Simulation summary

HfZrSnSe6 in P312, -1.5% biaxial strain in the (0001) plane / rVV10 / lowest optical phonon at the zone centre (negative if imaginary) 32.48 cm⁻¹
PbCd2SeTe2 in Cm, +0.75% uniaxial strain along [010] / PBEsol / lowest optical phonon at the zone centre (negative if imaginary) 21.23 cm⁻¹ / mean electronic relative permittivity 8.668 / long-wavelength refractive index (mean over directions) 2.944
La4Pd2Zn2BC in I4/mmm, -1.2% uniaxial strain along [100] / PBEsol / lowest optical phonon at the zone centre (negative if imaginary) -31.23 cm⁻¹
As2B3In2Sb3 in Imm2 / PET-MAD-S 1.6 (machine-learned potential) / lowest optical phonon at the zone centre (negative if imaginary) 39.62 cm⁻¹
pyroxene-type BiGaO3, -0.75% biaxial strain in the (010) plane / PBEsol / lowest optical phonon at the zone centre (negative if imaginary) 15.50 cm⁻¹ / mean electronic relative permittivity 5.351 / long-wavelength refractive index (mean over directions) 2.313
BaCu2Mg2 in I4/mmm, +1.5% uniaxial strain along [001] / PBEsol / lowest optical phonon at the zone centre (negative if imaginary) 96.14 cm⁻¹
CaAg3Si2 in Cmmm / PET-OMAD-S (machine-learned potential) / lowest optical phonon at the zone centre (negative if imaginary) 53.64 cm⁻¹
Bi2In4PSb in I-4, +2% biaxial strain in the (001) plane / PBEsol / lowest optical phonon at the zone centre (negative if imaginary) 30.00 cm⁻¹
Fe4Mo in I4/m / r2SCAN (remark: doubtful) / lowest optical phonon at the zone centre (negative if imaginary) 191.4 cm⁻¹
Cd3InAlS6 in R3m / r²SCAN+D3(BJ) / lowest optical phonon at the zone centre (negative if imaginary) 23.53 cm⁻¹
Al5AsPSb3 in Imm2, at 1 GPa / PBEsol / lowest optical phonon at the zone centre (negative if imaginary) 50.49 cm⁻¹
B2In3P4Sb in R3m / r2SCAN / lowest optical phonon at the zone centre (negative if imaginary) 14.38 cm⁻¹